amorphous Ga-Zn oxide (Ga:Zn = 5:1), Ga atom (bonded to 5 O; 3.65 Å from the defect) at an O vacancy holding one H (charge +1; as H on metal; the missing O was bonded to 3 Ga; nearest metals Ga at 1.9 Å, Ga at 2.0 Å, Ga at 2.1 Å, Ga at 3.0 Å and Ga at 3.5 Å) by DFT (r2SCAN) (remark: such values missed their lab check; a learned potential made the glass) → nuclear quadrupole coupling constant C_Q of ⁷¹Ga 9.8 MHz, η (EFG) 0.60
non-crystalline Ga2O3, Ga atom (bonded to 5 O; 3.25 Å from the defect) at interstitial H (charge +1; as a hydroxyl; nearest metals Ga at 2.5 Å, Ga at 2.5 Å, Ga at 2.8 Å, Ga at 2.9 Å and Ga at 3.2 Å) by DFT (r2SCAN) (remark: such values missed their lab check; a learned potential made the glass; includes a lasting rearrangement of the glass) → nuclear quadrupole coupling constant C_Q of ⁷¹Ga -9.3 MHz, η (EFG) 0.54
amorphous InGaO_x (In/Ga = 1/5), Ga atom (bonded to 5 O at 1.88 to 1.97 Å), quenched, defect-free, sample ID 5 by DFT (r2SCAN) (remark: such values missed their lab check; a learned potential made the glass) → nuclear quadrupole coupling constant C_Q of ⁷¹Ga 16.8 MHz, η (EFG) 0.14
amorphous GaZnO_x (Ga/Zn = 2/1), Ga atom (bonded to 4 O at 1.82 to 1.88 Å), quenched, defect-free, sample ID 5 by HSE06 on r2SCAN geometries (remark: such values missed their lab check; a learned potential made the glass) → nuclear quadrupole coupling constant C_Q of ⁷¹Ga -24.6 MHz
amorphous GaZnO_x (Ga/Zn = 1/1), Ga atom (bonded to 4 O; 3.54 Å from the defect) at an O vacancy holding one H (charge -1; as H on metal; the missing O was bonded to 2 Ga and 1 Zn; nearest metals Zn at 1.7 Å, Ga at 1.7 Å, Ga at 2.1 Å, Zn at 3.4 Å and Ga at 3.5 Å) by LAK on r2SCAN geometries (remark: such values missed their lab check; a learned potential made the glass; metals trap two of the electrons) → nuclear quadrupole coupling constant C_Q of ⁷¹Ga -21.8 MHz